We ran mBEEF on S at the Cl position (2-fold site) in monoclinic Cd3AsCl2Br in Pm (on 1 of 8 sublattice sites) (remark: doubtful) and found that its net spin magnetization integrated over the cell is 0.333 μB and its maximum local spin moment is 0.041 μB.
We ran WC on Ta substituting for Zr in HfZr2TiSi8 in Amm2 (25% Ta) and found that its D(E) averaged from about 0.4 eV below to about 0.4 eV above EF is 0.339 states/eV per atom.
We ran AM05 on the (001) face of rocksalt zirconium(III) nitride in Fm-3m (9.1 Å thick) and found that its work function is 1.9 eV. In the lab, ZrN (Fm-3m) shows a work function of 3.9 eV.
We ran LDA on the (0001) face of rhombohedral Nb4VSn2 in R-3m (13.1 Å thick) and found that its D(E) averaged from about 0.2 eV below to about 0.2 eV above EF is 0.837 states/eV per atom and its maximum local spin moment is 0.001 μB.
We ran SOGGA on the (11-20) face of hexagonal AlTiSiN in P6_3mc (7.1 Å thick) and found that its calculated band-gap energy is 0.0 eV.
When Ti at the W position (site 2 of 2) in monoclinic tungstia in P2_1/c (on 1 of 8 sublattice sites) is calculated with r²SCAN, the unit-cell edge length a is 7.713 Å, the unit cell dimension b is 7.444 Å, the cell parameter along the c axis is 10.79 Å, the avg. dopant–NN distance (6 neighbors) is 1.937 Å and the ΔV/V (per-atom volumes) is 2.065 %.
We ran OFR2 on Ga at the Al position in cubic TiRhCuAl in F-43m (on 1 of 8 sublattice sites) (remark: doubtful: it includes the strain energy of another functional's geometry) and found that its ΔE_sub is 0.4 eV.
When Si at the Se position (site 4 of 4) in 4H-niobium(IV) selenide (12.5% Si doping) is calculated with r²SCAN, the D(E) averaged from about 0.4 eV below to about 0.4 eV above EF is 0.607 states/eV per atom.
We ran MS-PBEl on In at the Sn position in cubic Mg4HfSnO8 in F-43m (on 1 of 4 sublattice sites) and found that its net spin magnetization integrated over the cell is 0.999 μB and its maximum local spin moment is 0.113 μB.
When the (10-10) face of hexagonal Ca3ZnAl3Sn2 in P-62m (6.3 Å thick) is calculated with LDA, the D(E) averaged from about 0.2 eV below to about 0.2 eV above EF is 0.681 states/eV per atom.
We ran r²SCAN on Ag substituting for Ti in B2 TiCo in Pm-3m (25% Ag) (remark: doubtful) and found that its unit-cell edge length a is 2.985 Å, its avg. dopant–NN distance (8 neighbors) is 2.585 Å and its ΔV/V (per-atom volumes) is -0.357 %.
When the (010) surface of PdNi3 in C2/m (6.4 Å film) is calculated with PET-OMat-S (machine-learned potential), the specific surface energy is 2.0 J/m2.
When a (110) film of VCoAs (thickness t ≈ 8 Å (ordered-cell indices), Ir substitution at the outermost Co sites) is calculated with PBEsol+DMFT, the largest persistent d-electron local moment in the paramagnet is 0.499 μB and the largest unscreened (instantaneous) d-shell local moment is 1.930 μB.
We ran HSE on the neutral Al self-interstitial in trigonal YbAl2Ge2 in P-3m1 (30-atom supercell) (remark: doubtful) and found that its D(E) averaged from about 0.4 eV below to about 0.4 eV above EF is 0.156 states/eV per atom.
We ran r2SCAN+SOC on the (010) surface of Ca4PBr5 in C2/m (4.2 Å film) (remark: doubtful: it includes the strain energy of another functional's geometry) and found that its specific surface energy is 0.4 J/m2.
We ran r2SCAN+SOC on a neutral Ga monovacancy (6-fold site) in triclinic SrZn3Ga9 in P-1 (supercell size: 26 atoms, reference: pure elements) (remark: doubtful: it includes the strain energy of another functional's geometry) and found that its energy of formation is 0.1 eV.
When the (110) face of tetragonal CoPdNi2 in P4/mmm (7.3 Å thick) is calculated with r²SCAN, the average nearest-neighbor distance is 2.426 Å, the vertical distance between the film's topmost and bottommost nuclei is 5.842 Å and the minimum nearest-neighbour distance is 2.365 Å.
We ran r²SCAN on Mn substituting for Ga in zinc-blende GaN in F-43m (1 in 16) and found that its net spin magnetization integrated over the cell is 4 μB and its maximum local spin moment is 3.475 μB.
We ran GGA-PBEsol on Ga at the Fe position in L12 Fe3Pt (on 1 of 24 sublattice sites) and found that its unit-cell edge length a is 3.675 Å, its avg. dopant–NN distance (12 neighbors) is 2.623 Å and its ΔV/V (per-atom volumes) is 0.144 %.
When a neutral Mg monovacancy in tetragonal MgNbGa2 in P4/mmm (supercell size: 32 atoms, reference: pure elements) is calculated with r²SCAN, the energy of formation is 0.4 eV.
When Ge at the Sb position (next to 4 Ga) in orthorhombic ordered Ga0.75Al0.25Sb in C222_1 (on 1 of 16 sublattice sites) is calculated with HSE (remark: doubtful: it includes the strain energy of another functional's geometry), the ΔE_sub is 1.0 eV.
When a neutral K monovacancy in trigonal K2MgCoH6 in P-3 (30-atom supercell) is calculated with PBEsol+SOC, the D(E) averaged from about 0.4 eV below to about 0.4 eV above EF is 0.227 states/eV per atom.
When tetragonal SrAuBi2 in P4/nmm is calculated with vdW-DF3-opt1, the D(E) averaged from about 0.2 eV below to about 0.2 eV above EF is 0.559 states/eV per atom.
When the (11-20) face of trigonal FrK2H3 in P-3m1 (4.1 Å thick) is calculated with HSE, the calculated band-gap energy is 3.2 eV.